{"compound": "gas-phase ion-pair formation e⁻ + SnHMe2 → SnHMe⁺ (rearranged) + CH3⁻ + e⁻", "method": "ωB97M-V//ωB97X-D3(BJ)", "remark": "not checked against measurements", "0 K thermochemical threshold energy [eV]": 8.80}
{"compound": "the gas-phase dissociative ionization e⁻ + RuO3 → RuO2⁺ + O + 2 e⁻", "method": "ωB97M-V//ωB97X-D3(BJ)", "remark": "not checked against measurements; unsure, as CCSD(T) disagrees", "0 K thermochemical threshold energy [eV]": 13.95}
{"compound": "gas-phase DEA pathway from GaCl2(NSi2H6) to the fragment anion NSi2H6⁻ and its neutral counterpart GaCl2", "method": "ωB97M-V//ωB97X-D3(BJ)", "remark": "not checked against measurements", "0 K thermochemical threshold energy [eV]": 0.92}
{"compound": "the gas-phase ion-pair formation e⁻ + F2 → F⁺ + F⁻ + e⁻", "system": "parent molecule: fluorine", "method": "B2GP-PLYP-D3(BJ)//ωB97X-D3(BJ)", "remark": "not checked against measurements", "0 K thermochemical threshold energy [eV]": 15.34}
{"compound": "gas-phase dissociative ionization e⁻ + MeNHNH2 → NH2NHCH2 + H⁺ + 2 e⁻", "system": "parent molecule: methylhydrazine", "method": "ωB97M-V//ωB97X-D3(BJ)", "0 K thermochemical threshold energy [eV]": 17.34}
{"compound": "SnF(OH)2⁻ + F dissociation channel of electron attachment to an isolated SnF2(OH)2 molecule", "method": "B2GP-PLYP-D3(BJ)//ωB97X-D3(BJ)", "remark": "not checked against measurements", "0 K thermochemical threshold energy [eV]": 1.31}
{"compound": "reaction Si(NH3)(g) + e⁻ → Si⁻(g) + NH3(g)", "method": "r2SCAN-D4//ωB97X-D3(BJ)", "remark": "not checked against measurements", "0 K thermochemical threshold energy [eV]": -0.43}
{"compound": "AlCl(AsH3)⁺ formation from gas-phase AlCl2(AsH3) (e⁻ + AlCl2(AsH3) → AlCl(AsH3)⁺ + Cl + 2e⁻)", "method": "r2SCAN-D4//ωB97X-D3(BJ)", "remark": "not checked against measurements", "0 K thermochemical threshold energy [eV]": 11.09}